Calculated properties

| formula | symmetry | system | method | result |
|---|---|---|---|---|
| Hf2CN | C2/m, no. 12 | at the lattice parameters of Nb2CN | DFT-r2SCAN | DOS within ~0.2 eV of E_F 0.197 states/eV per atom |
| TiZrSn2O6 | Pmm2, no. 25 | +2% uniaxial strain parallel to [001] | DFT-PBE | E(ε) − E(0) 0.441 meV per atom; uniaxial stress σ (positive in tension) 0.456 GPa |